{"compound": "alpha-quartz SiO2", "system": "Tc-on-Si substitution (Tc_Si), charge +1, spin 1, about C2 symmetry, nucleus: Si with 4 O at 1.59 to 1.67 Å, 3.21 Å from the atom with the most spin, mean of 2 alike", "method": "HSE06", "remark": "the isotropic part lacks core polarization", "²⁹Si A-tensor principal component of least magnitude [MHz]": -6.23, "middle principal silicon-29 HFC value by magnitude [MHz]": -6.57, "largest-magnitude principal component of A(²⁹Si) [MHz]": -9.54}
{"compound": "CH3C(O)CHC(O)CH3(a) + O(a) → CH3C(O)CHC(CH2)O(a) + OH(a) on the Rh(100) slab", "system": "acac: acetylacetonate", "method": "RPBE//rev-vdW-DF2", "remark": "not checked against measurements", "energy change of the surface reaction, each species adsorbed on its own [eV]": -0.20}
{"compound": "reaction AlH3(N(CH3)3)* → AlH3* + N(CH3)3* on Al-terminated γ-TiAl(110) precovered with 8.8 CH3 per nm²", "system": "slab area 1.37 × 10⁻¹⁴ cm² per cell", "method": "rev-vdW-DF2", "remark": "this method missed its lab check on clean surfaces' barriers; the surface itself rearranges; counts from the reactant's rearranged layer; the search may have missed a lower arrangement of the layer; may include a further rebuilding of the surface; the layer is metastable; only an estimate, as no saddle converged", "transition-state energy relative to the gas-phase reactant [eV]": -0.80, "ΔEa,app (covered − clean), with gas-phase reference states [eV]": 0.08}
{"compound": "Ni", "space_group": "Fm-3m, #225", "system": "He in an interstitial position (He_i), in the energetically most favorable arrangement on its migration route", "method": "RPBE", "remark": "this method missed its lab check", "relaxation volume [Å³]": 9.1}
{"compound": "a-GaZnO (Ga:Zn = 1:2)", "system": "Ga atom (bonded to 4 O at 1.82 to 1.86 Å) (the higher in coupling of 2 such), undefected host, quenched structure no. 7", "method": "r2SCAN with semicore states", "remark": "such values missed their lab check; a learned potential made the glass", "⁷¹Ga QCC (C_Q) [MHz]": 12.0}
{"compound": "substitutional P on an Mo site at the coincidence interface between tetragonal MoSi2(110) and TiN(001)", "system": "minimum-energy site, areal solute density 1/1.06 nm⁻², commensurate 6:12 surface cells, θ = 1.7°, ε(TiN) = 2.7%, -3.8%", "method": "r²SCAN", "remark": "an idealized interface, with no sites tried inside the TiN", "minimum P-Si distance from the solute [Å]": 2.31, "minimum P-Mo distance from the solute [Å]": 2.65, "minimum P-Ti distance from the solute [Å]": 2.71, "minimum P-N distance from the solute [Å]": 3.14, "P solute charge from Bader analysis [e]": -1.24, "V_Vor(P solute) [Å³]": 16.0}
{"compound": "hydrolysis of the Si–O bond in the SiO2 cluster model Si(OH)F2-OSiH3 by H2O in aqueous solution", "system": "associative pathway in pure water, 4 extra explicit H2O", "method": "LC-ωPBE-D3(BJ)/SMD//B3LYP-D4", "remark": "this method missed its lab check; in ωB97M-V/SMD it lies below a neighboring minimum, so is no barrier from that side", "ΔG(TS4) vs. separated reactants (Si–O cleavage, 25 °C) [kJ/mol]": 43.6}
{"compound": "aluminum (110) (clean starting surface, added chlorine coverage 1.1 nm⁻²)", "system": "recoil ejection of Cl from the surface, 4.867 eV Cl recoil perpendicular to and away from the surface, outermost site, 1 Cl–Al surface bond, cell area 0.90 nm², 0 K, one run", "method": "r2SCAN molecular dynamics", "remark": "the fragment may still share charge with the slab where its flight was stopped", "net upward shift of the chlorine atom 111.29 fs into the trajectory [Å]": 3.51}